Calculated properties

SG4 predicts that the RbGeF2Cl(010) surface [P21/m] (15.0-Å-thick slab) has a conduction band minimum below the vacuum level of 2.18 eV.

LAK gives the ordered HgSe0.5Te0.5(010) surface [Pmn21] (9.0-Å-thick slab) a conduction band minimum below the vacuum level of 4.33 eV.

r²SCAN gives a thin film exposing the (11-20) face of Rb4BeP2 (thickness ≈ 9 Å, indices referred to the ordered cell, Cd substituted for the outermost Be) a conduction band minimum below the vacuum level of 2.06 eV.

r²SCAN predicts that the (010) surface of CdSiN2 [Pna21] (13.3 Å film) has a conduction band minimum below the vacuum level of 3.92 eV.

r²SCAN+SOC gives the ordered In0.8Ga0.2N(100) surface [Imm2] (6.9-Å-thick slab) a conduction band minimum below the vacuum level of 4.54 eV.

GGA-PBEsol predicts that the anatase-type zirconia(110) surface [I41/amd] (5.7-Å-thick slab) has a conduction band minimum below the vacuum level of 2.81 eV. Measurements on ZrO2 (phase not stated) find an electron affinity of 2.5 eV.

rVV10 gives a two-dimensional crystal of CdClI [P21/m] (3-layer slab) a conduction band minimum below the vacuum level of 4.29 eV.

HISS gives the Tl2HfSe3(010) surface [P21/m] (5.9-Å-thick slab) a conduction band minimum below the vacuum level of 3.43 eV.

HSE gives the InGa2BAs4(010) surface [Cm] (9.8-Å-thick slab) a conduction band minimum below the vacuum level of 4.05 eV.

GGA-PBEsol gives the Na2TiTeO6(11-20) surface [R-3] (8.1-Å-thick slab) a conduction band minimum below the vacuum level of 4.91 eV.

HISS+SOC predicts that the (100) surface of AgIn2AsSe2 [I-4m2] (4.3 Å film) has a conduction band minimum below the vacuum level of 3.97 eV.

SCAN+rVV10 predicts that the (100) surface of AlBP2 [Pmn21] (8.6 Å film) has a conduction band minimum below the vacuum level of 3.91 eV.

r²SCAN+D3(BJ) gives a two-dimensional crystal of Cu2SnCl6 [R3] (2-layer slab) (remark: doubtful) a conduction band minimum below the vacuum level of 5.02 eV.

DFT-LDA gives the ordered In0.2Al0.8P0.4As0.6(010) surface [Cm] (8.0-Å-thick slab) a conduction band minimum below the vacuum level of 4.28 eV.

HSE predicts that the SrCuBiS3(010) surface [P21/m] (3.9-Å-thick slab) has a conduction band minimum below the vacuum level of 2.69 eV.

DFT-LDA gives the Zr2TiGeO8(100) surface [Imm2] (9.9-Å-thick slab) a conduction band minimum below the vacuum level of 5.66 eV.

r²SCAN gives the Cs3H2F(100) surface [I4/mmm] (4.3-Å-thick slab) a conduction band minimum below the vacuum level of 0.32 eV.

optB86b-vdW predicts that the Rb3RhH6(110) surface [Fm-3m] (9.1-Å-thick slab) has a conduction band minimum below the vacuum level of 2.34 eV.

HISS gives the (001) surface of Sr2SiO4 [Fddd] (9.7 Å film) a conduction band minimum below the vacuum level of 1.75 eV.

r²SCAN+rVV10 predicts that a sheet of PtSnMoS6 [P312] (2 layers) has a conduction band minimum below the vacuum level of 5.59 eV.

LDA+SOC predicts that the (001) surface of Rb2CdF4 [I4/mmm] (13.8 Å film) has a conduction band minimum below the vacuum level of 2.30 eV.

DFT-LDA gives the MgPbSnSe3(11-20) surface [P3m1] (6.2-Å-thick slab) a conduction band minimum below the vacuum level of 4.41 eV.

PBEsol+U gives the (11-20) surface of Mg2NiO3 [P-3m1] (8.9 Å film) a conduction band minimum below the vacuum level of 2.98 eV.

rMS-RPBEl predicts that Nb substituting for Pt (site 1 of 2) in a sheet of ordered Hf0.5Ti0.5PtSe4 (substituted fraction x = 1/4) has a conduction band minimum below the vacuum level of 4.63 eV.

HSE gives the Pb2CdTe3(001) surface [Immm] (19.9-Å-thick slab) a conduction band minimum below the vacuum level of 4.09 eV.

DFT-LDA predicts that the (100) surface of Ag2CdSiS4 [I-42m] (13.8 Å film) has a conduction band minimum below the vacuum level of 5.43 eV.

HSE predicts that the Nb2Te3(010) surface [C2/m] (3.6-Å-thick slab) has a conduction band minimum below the vacuum level of 4.41 eV.

TPSS gives a two-dimensional crystal of Ta2WMoO11 [R3m] (1 ML) (remark: doubtful) a conduction band minimum below the vacuum level of 5.95 eV.

HSE gives the (010) surface of La2NiPtO6 [P21/c] (5.7 Å film) a conduction band minimum below the vacuum level of 4.72 eV.

HSE predicts that a thin film exposing the (100) face of Fe2O3 (ferric oxide) (about 10 Å thick, with cobalt in place of the outermost iron) (remark: doubtful) has a conduction band minimum below the vacuum level of 5.19 eV.

DFT-LDA gives the (001) surface of SiGe [C2/m] (20.1 Å film, hydrogen-capped) (remark: doubtful: the cell's symmetry or starting geometry may have kept it from a lower structure) a conduction band minimum below the vacuum level of 3.94 eV.

PBEsol+D3(BJ) gives a two-dimensional crystal of AsP3 (remark: doubtful) a conduction band minimum below the vacuum level of 4.13 eV.